Simulation summary

RPBE//rev-vdW-DF2 gives NO adlayer on the Ir(100) surface (A = 1.19 nm²) a mean adsorption energy (per adsorbate, negative for favorable adsorption) at a surface density of 0.8 nm⁻² of -2.00 eV, a mean adsorption energy (per adsorbate, negative for favorable adsorption) at a surface density of 3.4 nm⁻² of -2.01 eV, a mean adsorption energy (per adsorbate, negative for favorable adsorption) at a surface density of 5.0 nm⁻² of -1.95 eV, a mean adsorption energy (per adsorbate, negative for favorable adsorption) at a surface density of 6.7 nm⁻² of -1.91 eV, a mean adsorption energy (per adsorbate, negative for favorable adsorption) at a surface density of 8.4 nm⁻² of -1.89 eV and a mean adsorption energy (per adsorbate, negative for favorable adsorption) at a surface density of 10.1 nm⁻² of -1.83 eV.